According to r2SCAN meta-GGA, InCu3 (space group P-6m2) has a density of 8.735 g/cm³, a mean distance to the nearest neighbour of 2.575 Å, a lattice constant a of 2.845 Å, a lattice constant c of 8.286 Å and a mean distance from the In site to its 12 nearest neighbours of 2.817 Å.
At the r2SCAN meta-GGA level, Pt9Al2Ga (space group P-3m1) shows a volume of 14.8 Å³/atom.
According to rSCAN, TaRu2Si (space group P4/mmm) has a density of states within about 0.2 eV of the Fermi level of 0.607 states/eV per atom and a mean Fermi velocity of 4.776 10⁵ m/s.
At the DFT-LDA level, KGeSb (space group P3m1) shows an energy of formation of -0.28 eV/atom.
According to DD-r²SCANH, SbSBr (space group C2/m) has a calculated smallest direct gap of 2.657 eV. Experimentally, SbSBr (Pnma) has an optical gap of 2.22 eV (optical absorption).
According to DFT (PBEsol), MgSn2HgS4 (space group P2/m) has a bulk modulus of 69 GPa.
At the HSE06 hybrid DFT level, Rb2AuH5 (space group I4mm) (+3.6% biaxial strain in the (001) plane) shows a lattice constant a of 6.214 Å, a lattice constant c of 8.750 Å, a density of 3.666 g/cm³, a mean distance to the nearest neighbour of 2.041 Å, a shortest distance from Rb to its first shell of neighbours of 3.109 Å and a longest distance from Rb to its first shell of neighbours of 3.196 Å.
According to r2SCAN meta-GGA, Cs2Ag2TiSe4 (space group C222) has an energy of formation of -1.12 eV/atom.
At the PET-OMat-S (machine-learned potential) level, HfTiNi2W2 (space group Imm2) shows a lowest optical phonon at the zone centre (negative if imaginary) of 48.53 cm⁻¹.
At the rev-vdW-DF2 level, AsSeI (space group P2_1/m) shows an energy of formation of -0.35 eV/atom.
At the r2SCAN meta-GGA level, MgNbRh2 (space group P4/mmm) shows an elastic Debye temperature of 297.3 K.
According to HSE06 hybrid DFT, AgLiIn2Se4 (space group I-4) (lattice fixed to that of NaLiIn2Se4) has a calculated smallest direct gap of 1.646 eV.